Computed values

PET-MAD-S 1.6 (machine-learned potential) run on trigonal Rh2In2Sn (space group P-3m1, no. 164) finished: G_VRH = 48.31 GPa, Young's modulus (Voigt–Reuss–Hill average) = 127.8 GPa, elastic stiffness constant C11 = 178.8 GPa, elastic stiffness constant C12 = 91.13 GPa, elastic stiffness constant C13 = 84.89 GPa, elastic stiffness constant C33 = 203.6 GPa
SevenNet-0 (machine-learned potential) run on Y2TeSe3 (space group P-4m2) finished: G_VRH = 17.06 GPa, Young's modulus (Voigt–Reuss–Hill average) = 47.74 GPa, elastic stiffness constant C11 = 113.9 GPa, elastic stiffness constant C12 = 90.41 GPa, elastic stiffness constant C13 = 49.47 GPa, elastic stiffness constant C33 = 112.9 GPa
EAM (force field) run on PtCuAg2 (space group P4mm) (remark: doubtful: it relaxed to a cell whose proportions differ from the given one's by over 8%) finished: G_VRH = 44.68 GPa, Young's modulus (Voigt–Reuss–Hill average) = 120.0 GPa, elastic stiffness constant C11 = 229.4 GPa, elastic stiffness constant C12 = 76.62 GPa, elastic stiffness constant C13 = 104.6 GPa, elastic stiffness constant C33 = 138.9 GPa
PET-OMat-S (machine-learned potential) run on hexagonal TiNiP (space group P6_3/mmc, no. 194) finished: G_VRH = 75.44 GPa, Young's modulus (Voigt–Reuss–Hill average) = 197.3 GPa, elastic stiffness constant C11 = 317.9 GPa, elastic stiffness constant C12 = 183.9 GPa, elastic stiffness constant C13 = 101.5 GPa, elastic stiffness constant C33 = 206.4 GPa
SevenNet-l3i5+D3(BJ) (machine-learned potential) run on monoclinic RbTaOI2Br2 (space group C2, no. 5) finished: G_VRH = 9.99 GPa, Young's modulus (Voigt–Reuss–Hill average) = 25.33 GPa, maximum phonon frequency at Γ (simulation cell) = 488.6 cm-1, ΔH_mix relative to RbTaOBr4 (C2) and RbTaOI4 (C2) = 1.023 meV per atom, polycrystalline Poisson's ratio ν (Hill average) = 0.267, longitudinal wave speed c_L in a polycrystal = 2.424 km s⁻¹
MACE-MPA-0 (machine-learned potential) run on trigonal Ta2HfSi3C6 (space group P3m1, no. 156) finished: G_VRH = 54.72 GPa, Young's modulus (Voigt–Reuss–Hill average) = 148.3 GPa, elastic stiffness constant C11 = 274.2 GPa, elastic stiffness constant C12 = 115.6 GPa, elastic stiffness constant C13 = 112.9 GPa, elastic stiffness constant C33 = 309.6 GPa
Stillinger-Weber (force field) run on trigonal CdHgZn6S8 (space group P3m1, no. 156) finished: G_VRH = 28.73 GPa, Young's modulus (Voigt–Reuss–Hill average) = 77.21 GPa, elastic stiffness constant C11 = 124.5 GPa, elastic stiffness constant C12 = 60.72 GPa, elastic stiffness constant C13 = 60.69 GPa, elastic stiffness constant C33 = 127.0 GPa
DFT (PBEsol) run on monoclinic Cd2HgSeTe2 (space group Cm, no. 8) finished: G_VRH = 14.21 GPa, Young's modulus (Voigt–Reuss–Hill average) = 38.52 GPa, polycrystalline Poisson's ratio ν (Hill average) = 0.356, longitudinal wave speed c_L in a polycrystal = 3.116 km s⁻¹, transverse wave speed c_T in a polycrystalline solid = 1.475 km s⁻¹, elastic-constant Debye temperature T_D = 155.3 K
PET-OMAD-S (machine-learned potential) run on triclinic MgInAlSe3S (space group P1, no. 1) finished: G_VRH = 15.46 GPa, Young's modulus (Voigt–Reuss–Hill average) = 39.82 GPa, maximum phonon frequency at Γ (simulation cell) = 411.6 cm-1, ΔH_mix relative to MgInAlSe4 (I-4) and MgInAlS4 (I-4) = 2.317 meV per atom, polycrystalline Poisson's ratio ν (Hill average) = 0.288, longitudinal wave speed c_L in a polycrystal = 3.605 km s⁻¹
PET-OMat-S (machine-learned potential) run on hexagonal LaPtZn (space group P-6m2, no. 187) finished: G_VRH = 11.59 GPa, Young's modulus (Voigt–Reuss–Hill average) = 33.24 GPa, elastic stiffness constant C11 = 125.5 GPa, elastic stiffness constant C12 = 118.6 GPa, elastic stiffness constant C13 = 50.66 GPa, elastic stiffness constant C33 = 98.19 GPa
SevenNet-l3i5 (machine-learned potential) run on monoclinic RbAlTe2 (space group C2/c, no. 15) finished: G_VRH = 4.02 GPa, Young's modulus (Voigt–Reuss–Hill average) = 10.49 GPa, polycrystalline Poisson's ratio ν (Hill average) = 0.305, longitudinal wave speed c_L in a polycrystal = 1.962 km s⁻¹, transverse wave speed c_T in a polycrystalline solid = 1.039 km s⁻¹, elastic-constant Debye temperature T_D = 100.2 K
PET-MAD-S 1.6 (machine-learned potential) run on CuSiP2 (space group I-42d) finished: G_VRH = 26.11 GPa, Young's modulus (Voigt–Reuss–Hill average) = 71.63 GPa, elastic stiffness constant C11 = 112.9 GPa, elastic stiffness constant C12 = 92.47 GPa, elastic stiffness constant C13 = 75.77 GPa, elastic stiffness constant C33 = 123.2 GPa
PET-OMAD-S (machine-learned potential) run on orthorhombic AgBiSnS4 (space group Imma, no. 74) finished: G_VRH = 18.52 GPa, Young's modulus (Voigt–Reuss–Hill average) = 50.48 GPa, polycrystalline Poisson's ratio ν (Hill average) = 0.363, longitudinal wave speed c_L in a polycrystal = 3.916 km s⁻¹, transverse wave speed c_T in a polycrystalline solid = 1.817 km s⁻¹, elastic-constant Debye temperature T_D = 211.7 K
PET-OMAD-S (machine-learned potential) run on trigonal LaSc2Al3N6 (space group P3m1, no. 156) finished: G_VRH = 112.0 GPa, Young's modulus (Voigt–Reuss–Hill average) = 282.7 GPa, elastic stiffness constant C11 = 344.5 GPa, elastic stiffness constant C12 = 131.2 GPa, elastic stiffness constant C13 = 92.31 GPa, elastic stiffness constant C33 = 467.2 GPa
hybrid DFT (HSE06) run on tetragonal ZrNbP (space group I4/mmm, no. 139) finished: G_VRH = 67.47 GPa, Young's modulus (Voigt–Reuss–Hill average) = 179.9 GPa, elastic stiffness constant C11 = 217.5 GPa, elastic stiffness constant C12 = 192.9 GPa, elastic stiffness constant C13 = 113.5 GPa, elastic stiffness constant C33 = 345.3 GPa
DFT (PBEsol) run on tetragonal NaBa2SbO (space group P4/mmm, no. 123) finished: G_VRH = 29.48 GPa, Young's modulus (Voigt–Reuss–Hill average) = 72.07 GPa, elastic stiffness constant C11 = 87.10 GPa, elastic stiffness constant C12 = 24.87 GPa, elastic stiffness constant C13 = 24.50 GPa, elastic stiffness constant C33 = 69.47 GPa